* Ir2PtNiSi4 in Pm, Zn substituting for Ir (next to 2 Ir, 2 Ni and 6 Si), 1 in 8: DFT-PBEsol density of states within about 0.4 eV of the Fermi level 0.229 states/eV per atom
* AgAl3Cu in P3m1: RPBE density of states within about 0.4 eV of the Fermi level 0.310 states/eV per atom
* NbRu2Ti in P4/mmm, substitutional Mn impurity at the Ru site (Mn_Ru), 1 in every 16 substituted: DFT-PBEsol (remark: doubtful) density of states within about 0.4 eV of the Fermi level 0.737 states/eV per atom
* C5NbTa2Ti2 in R3m: DFT-PBEsol density of states within about 0.4 eV of the Fermi level 0.300 states/eV per atom
* Hf2SSe2Te in P3m1, neutral Hf self-interstitial (Hf_i), 24-atom host supercell: r²SCAN+D3(BJ) density of states within about 0.4 eV of the Fermi level 0.286 states/eV per atom
* H4LaSc in R-3m: WC density of states within about 0.4 eV of the Fermi level 0.310 states/eV per atom
* Si3Y5 in P63/mcm, substitutional Bi impurity at the Si site (Bi_Si), dopant: Bi, 16.7%: AM05 density of states within about 0.4 eV of the Fermi level 0.690 states/eV per atom
* CGe5Si2 in P3m1, substitutional In impurity at the Ge site (In_Ge) (site 4 of 5), dopant: In, 20%: DFT-PBE density of states within about 0.4 eV of the Fermi level 0.171 states/eV per atom
* S8TaW3 in Pmm2: GFN1-xTB (tight binding) density of states within about 0.4 eV of the Fermi level 0.411 states/eV per atom
* Ge2SSe3 in P3m1, substitutional P impurity at the Se site (P_Se) (site 1 of 3), 1 in every 12 substituted: PBE+D3(BJ) (remark: doubtful) density of states within about 0.4 eV of the Fermi level 0.305 states/eV per atom
* CuPd3Si2Zr3 in P-62m: DFT-PBE density of states within about 0.4 eV of the Fermi level 0.533 states/eV per atom
* NbMoS2Se2 in P3m1: GFN1-xTB (tight binding) density of states within about 0.4 eV of the Fermi level 0.528 states/eV per atom